[r²SCAN+rVV10] bare Pt(111) slab, surface Pt atom (bonded to 9 Pt, and to W of the adsorbate; 0.1 Å above the adsorbate-free surface's top heavy atom; one of 3 alike) beside the adsorbed product of the step WCl5 → WCl4* + Cl*, 0.94 nm⁻² coverage (remark: the program warned about the relaxation's electronic state; the product may have lower forms): shortest Pt–Pt bond length = 2.75 Å, max. Pt-Pt bond distance = 2.85 Å, Pt–W bond length to the adsorbate = 2.63 Å